orthorhombic ordered Hf0.25Zr0.25Ti0.5O2 [C222, #21] by GGA-PBE (remark: doubtful: the cell and its end members may not have kept one structure) -> energy of mixing from HfTiO4 and ZrTiO4 in the I-4m2 structure 0.600 meV/atom